Computed values

hybrid DFT (HSE06) run on β-SiC, C-N pair (C(Si)–N(C)), 3C polytype, charge 0, spin 1/2, about C3v symmetry, nucleus: C with 4 Si at 1.88 to 1.89 Å, 4.39 Å from the atom with the most spin, mean of 3 alike finished: principal ¹³C hyperfine value (smallest in size) = 25.7 MHz, principal ¹³C hyperfine value (middle in size) = 25.7 MHz, principal ¹³C hyperfine value (largest in size) = 28.5 MHz, core-polarization part of the isotropic ¹³C hyperfine coupling = -0.31 MHz
rev-vdW-DF2 run on a bilayer of H-MoSeTe (Te-Mo-Se from the bottom) on H-MoSeTe (Se-Mo-Te from the bottom) in AbA BaB stacking, sites lettered from the bottom, anions in capitals (remark: not checked against measurements) finished: valence band maximum relative to the vacuum above = -5.650 eV, conduction band minimum relative to the vacuum above = -4.590 eV
hybrid DFT (HSE06) run on F_O in amorphous In-Zn oxide (In:Zn = 1:2), at an O site originally bonded to In at 2.11 Å, In at 2.13 Å, In at 2.26 Å, In at 2.32 Å (remark: a learned potential made the glass; not checked against measurements; one site in one model; may include the glass's own relaxation; includes a lasting rearrangement of the glass) finished: Fermi level, counted upwards from the conduction band minimum, at which the ion takes two electrons and parts into a neutral O vacancy and a distant ion (charge +1) = 0.47 eV
DFT (r2SCAN) run on luzonite Ga0.75Al0.25As, Cr dopant on a Ga site, an ordered alloy finished: distance from the Cr atom to its nearest neighbour, As (charge -2) = 2.49 Å, displacement of the Cr atom from the lattice site (charge -2) = 0.01 Å
DFT-PBEsol run on Ti diffusion along the Σ5 (310)[001] symmetric tilt grain boundary in fcc Rh (remark: the same calculation in r2SCAN missed its lab check) finished: segregation energy from its most stable site in bulk Rh (negative if bound) = -0.17 eV
hybrid DFT (HSE06) run on ZrSiO4 (I41/amd), Li on Zr's site, with the pure elements as reservoirs (remark: a hybrid suits this metal reservoir poorly; not checked against measurements) finished: formation energy with Fermi level in mid gap = 8.16 eV, most stable charge with Fermi level in mid gap = -3 e, formation energy with Fermi level at valence band top (charge +1) = 12.15 eV, formation energy with Fermi level at valence band top (charge -1) = 14.45 eV, formation energy with Fermi level at valence band top (charge -3) = 17.84 eV
ωB97M-V/SMD//B3LYP-D4 with 12 explicit outer waters run on formation of [Pb(C2H7NO)2(H2O)2]²⁺ from [Pb(C2H7NO)(H2O)3]²⁺ and C2H7NO in aqueous solution with release of H2O, ligand, in any protonation state: ethanolamine (remark: this method missed its lab check; the method's mean absolute error on like measurements is 2.5 log units; a structure keeps a stray imaginary mode) finished: log10 of the binding constant at 25 °C = 2.9, standard Gibbs energy of reaction at 25 °C = -16.7 kJ/mol
rev-vdW-DF2 run on a-InGaZnO4 with 6.9 surface OH sites per nm², band of the bend of OH bonded to Ga (the lower in wavenumber of 2 such; one mode per cell) at the reacting site before the step O-H* + TiCl4 → O-TiCl3* + HCl, 1.2 nm² cell (remark: such values missed their lab check in r2SCAN+rVV10; one small patch, and a learned potential made the glass) finished: harmonic wavenumber = 825 cm-1
rev-vdW-DF2 run on clean 2×1-reconstructed Si0.25Ge0.75(001) surface, band of the symmetric P-H stretch of PH2 bonded to Si (one mode per cell) at the reacting site after the step PH3(g) → PH2* + H* (at the two atoms of one dimer (bare Si and bare Si)), 2.5 nm² cell (remark: the product may have lower forms) finished: harmonic wavenumber = 2255 cm-1
DD-r²SCAN run on β-Ga2O3 (C2/m), Li on Ga's site next to a vacancy of O, on the Ga site with 4 O neighbours at a mean 1.84 Å and the O site with 3 Ga neighbours at a mean 1.91 Å, net spin 2 μB at charge +2 and 1 μB at charge +1 (remark: such values missed their lab check) finished: vertical emission energy if radiative (electron capture at charge +2) = 2.66 eV, vertical photoionization energy (electron release from charge +1) = 5.43 eV
harmonic transition-state theory on RPBE//rev-vdW-DF2 run on dissociation of adsorbed OCCH2CC(O)O into adsorbed CCH2CC(O)O and O on Ir(100) finished: log10 of the forward rate constant in s⁻¹ (200 °C) = -0.6, log10 of the forward rate constant in s⁻¹ (300 °C) = 1.6, log10 of the forward rate constant in s⁻¹ (400 °C) = 3.2, log10 of the backward rate constant in s⁻¹ (300 °C, per site at unit coverages) = 3.1
B2GP-PLYP-D3(BJ)//ωB97X-D3(BJ) run on gas-phase dissociative electron attachment e⁻ + NiH(dmamp) → Ni(dmamp) + H⁻, dmamp: 1-dimethylamino-2-methyl-2-propoxo (remark: not checked against measurements; spin-contaminated; an electronic state is unsure) finished: thermochemical threshold energy at 0 K = 2.87 eV
LAK on r²SCAN geometries run on a-In–Ga–Zn–O with cation ratio In:Ga:Zn = 10:1:1, O atom (bonded to 2 In and 1 Ga; 3.06 Å from the defect) at an O vacancy holding two H (charge 0; as two H on metals; the missing O was bonded to 3 In and 1 Ga; nearest metals Ga at 1.8 Å, In at 2.3 Å, In at 2.4 Å, In at 2.5 Å and In at 3.6 Å) (remark: such values missed their lab check; a learned potential made the glass; includes a lasting rearrangement of the glass) finished: quadrupole coupling C_Q of ¹⁷O = 4.15 MHz
rev-vdW-DF2 run on bond-breaking step MoO2Br2* → MoOBr2* + O* on boron-precovered molybdenum (321), 16.2 B nm⁻², 1.11 nm² cell (remark: this method missed its lab check on clean surfaces' barriers; it may split as it lands; the barrier may be too high, as the path starts above the reactants' lowest state; the surface itself rearranges; the layer rearranges into a higher form than its reference, and a lower one may exist; the search may have missed a lower arrangement of the layer; a lower path, on which other bonds change too, may exist; further bonds break past the saddle) finished: activation barrier from the adsorbed reactant = 0.93 eV
TASK run on oxygen vacancy near the interface of germanium (001) with GeO2, 2.7 Å into the amorphous GeO2 from interface 1, at a site bonded to 2 Ge (remark: one site in one model; includes a wider rearrangement of the stack; the carrier is trapped on other atoms nearby; its rebonding leaves an atom further out short of a bond; not converged with the cell's size; a charge may be bound only by the small cell; the same calculation in HSE06 missed its lab check) finished: effective correlation energy U (charge -1) = -0.70 eV
DFT (r2SCAN) run on bixbyite Y2O3, As dopant on an Y site, on the 8a site with 6 O neighbours at a mean 2.28 Å (remark: this charge state isn't settled) finished: Bader charge of the As atom (defect charge -4) = -0.63 e
transition-state theory on HSE06//r²SCAN+rVV10 with r²SCAN+rVV10's prefactor run on lone Pb ad-atom directly on InP(110), with no layer in between (remark: the same calculation in r2SCAN+rVV10 missed its lab check on barriers) finished: rate per path of hopping in the easiest direction (25 °C) = 170000 s⁻¹, rate per path of hopping in the easiest direction (100 °C) = 4.1e+06 s⁻¹, rate per path of hopping in the easiest direction (250 °C) = 1.6e+08 s⁻¹, rate per path of hopping in the easiest direction (400 °C) = 1.2e+09 s⁻¹
RPBE on rescaled r²SCAN geometries run on single C atom inserted into amorphous Ru80P20, in one cell, at the highest saddle of the easiest endless path, with nearby atoms Ru 1.90, Ru 1.91, Ru 1.95, Ru 2.37 Å away, without zero-point energy (remark: not checked against measurements; for H in metallic glasses such barriers are mostly above the measured ones; a learned potential made the glass) finished: activation energy of permeation (per atom, from diamond) = 1.77 eV, activation energy of diffusion = 1.31 eV
rev-vdW-DF2 run on Ti at the coincidence interface of Ru(0001) with two sheets of graphene, one solute atom per 0.82 nm², matched at 13:16 surface cells, rotated by 13.9°, graphene strained by -1% and -1% (remark: the same calculation in r2SCAN missed its lab check; an idealized interface, with no sites tried inside the graphene) finished: Rice-Wang change in the work of separation per solute atom (negative if embrittling) (solute on the Ru fracture surface) = 0.51 eV
r²SCAN+rVV10 run on H-covered diamond(111), neutral N atom on C's site, 0.88 nm² cell (remark: a carrier lies partly on the slab's underside; includes a rearrangement of the surface; charges from the smooth valence density) finished: Bader charge of the N atom (in the second atomic layer) = -1.10 e, Bader charge of the N atom (in the third atomic layer) = -1.04 e
r²SCAN+rVV10 run on FE Hf0.5Zr0.5O2(001) (Pca2_1) between Si-terminated CoSi2(001) plates with no voltage across them, 8 cation planes thick, ordered alloy, fluorite-type CoSi2 strained to fit the film, abrupt single-domain model, polarization counted from cubic fluorite, with 1/2 O added for each outermost cation at its top interface, polarized toward the top interface, at the interface that the polarization points away from (remark: not checked against measurements; the electrode is strained by up to 5.1%) finished: areal density of contacts from the film's Hf to the electrode's Si = 11.4 per nm², shortest length of contacts from the film's Hf to the electrode's Si = 3.18 Å, mean length of contacts from the film's Hf to the electrode's Si = 3.31 Å
rev-vdW-DF2 run on CH3OH adsorbed on the Ru(0001) surface precovered with 5.9 × 10^14 O atoms/cm², 1.02 nm² cell finished: net Bader charge on the adsorbate = 0.09 e, work function change on adsorption = -0.84 eV, highest harmonic wavenumber of the adsorbate = 3480 cm-1
HSE06 on r²SCAN+rVV10 geometries run on a parallel bilayer of GaS in AbbA BccB stacking, at +2% biaxial strain, sites lettered from the bottom, anions in capitals (remark: not checked against measurements) finished: mean electrostatic potential at the upper layer's atoms minus the lower's = -1.5 mV
r²SCAN on HSE06 geometries run on tetragonal SrTiO3 (I4/mcm, #140), Os dopant on a Ti site, charge +2, spin 1, about C1 symmetry, nucleus: O with 1 Os at 1.87 Å, 1 Ti at 2.15 Å and 2 Sr at 2.72 to 2.73 Å, 1.87 Å from the atom with the most spin, mean of 2 alike (remark: some of the distortion may be the host's own) finished: quadrupole coupling eQVzz/h of ¹⁷O = 2.88 MHz, net spin on the atom (in its Voronoi cell) = 0.102 electrons
DFT (r2SCAN) run on isolated La atom dissolved in bond-switching-generated amorphous SiO2 of standard density, charge +1, mean over cells (remark: not checked against measurements; the glass is a bond-switching model; a lower path may be missing) finished: barrier to migrate 10 Å from its lowest site = 2.50 eV
PBE0-D4//rev-vdW-DF2 run on phase change Yb2(C5H5)4(NH2)2 (solid) → Yb2(C5H5)4(NH2)2 (gas), molecular crystal, space group I222 (remark: the same calculation in rev-vdW-DF2 missed its lab check on differences between like compounds) finished: static sublimation energy (no vibrations) = 135.1 kJ/mol, sublimation enthalpy at 298 K = 128.9 kJ/mol, D4 dispersion part of the static sublimation energy = 130.9 kJ/mol
PBEsol ΔSCF on r²SCAN+rVV10 geometries run on F-terminated amorphous SiO2 (4.1 F nm⁻²), N atom (bonded to 2 C and Hf; N-C 1.45 to 1.46 Å, N-Hf 2.09 Å) of intact adsorbed HfCp(NMe2)3, coverage 0.69 per nm² (remark: its lab check passed, but had no case like this; one small patch, and a learned potential made the glass; the surface is metastable, as it has a lower form) finished: core-level N 1s binding energy (from the vacuum level of the adsorbate-free surface, calibrated to one measured line) = 403.49 eV
r²SCAN ΔSCF run on amorphous In-Ga mixed oxide with a molar In-to-Ga ratio of 1:5, Ga atom (neighbours O at 1.81, 1.82, 1.89 and 1.93 Å; nearest metal Ga at 2.79 Å; 2.06 Å from the defect) at an O vacancy (charge +2; the missing O was bonded to 3 Ga; nearest metals Ga at 1.7 Å, Ga at 2.1 Å, Ga at 2.2 Å, Ga at 2.5 Å and Ga at 3.3 Å) (remark: not checked against measurements; a learned potential made the glass; without the cell's charged background, about 0.2 eV higher per unit of positive charge) finished: core-level Ga 2p binding-energy shift (relative to its element's mean in the defect-free film) = 0.50 eV
DFT (r2SCAN) run on a-In–Ga–Zn–O with cation ratio In:Ga:Zn = 1:3:2, O atom (bonded to 1 In, 1 Ga and 2 Zn; 2.36 Å from the defect) at an O vacancy holding one H (charge -1; as H on metal; the missing O was bonded to 2 Ga and 1 Zn; nearest metals Ga at 1.6 Å, Zn at 1.7 Å, Ga at 1.9 Å, Ga at 2.9 Å and Zn at 3.4 Å) (remark: such values missed their lab check; a learned potential made the glass; it may ionize in a larger cell; metals trap two of the electrons, and in HSE06 such forms are almost never as stable as charge +1) finished: quadrupole coupling C_Q of ¹⁷O = -2.82 MHz, field-gradient asymmetry η = 0.17
optB86b-vdW on r²SCAN geometries run on N1 Nb1 (P-6m2, #187), Os dopant on a N site, rich limits set by the pure elements or spontaneous vacancies, ignoring other compounds (remark: not checked against measurements; may not be converged with the cell's size) finished: solution energy (Nb-rich, Os from bulk Os) = 8.23 eV, solution energy (N-rich, Os from bulk Os) = 10.90 eV
PBEsol on r²SCAN geometries run on clean Ge(100)-p(2×2) buckled-dimer surface after addition of 12.5 Cl atoms per nm², recoil ejection of GeCl2 from the surface, kick along the outward normal to the group GeCl2 as a whole, which has 2 Ge-Ge bonds to the surface and whose Ge lies 1.46 Å below the highest atom, 1.28 nm² cell at 0 K (remark: the same calculation in r2SCAN missed its lab check on differences between elements' cohesive energies) finished: frozen-atom removal energy (to take neutral GeCl2 far away with every atom frozen) = 2.15 eV
G0W0@ωB97X-D3(BJ)//ωB97X-D3(BJ) run on gaseous EtCHO, name: propanal finished: binding energy of occupied level 1 (counted from the highest, with levels of like energy grouped) = 10.3 eV, binding energy of occupied level 2 (counted from the highest, with levels of like energy grouped) = 12.9 eV, binding energy of occupied level 3 (counted from the highest, with levels of like energy grouped) = 13.5 eV, binding energy of occupied level 4 (counted from the highest, with levels of like energy grouped) = 13.8 eV, binding energy of occupied level 5 (counted from the highest, with levels of like energy grouped) = 13.9 eV, binding energy of occupied level 6 (counted from the highest, with levels of like energy grouped) = 15.6 eV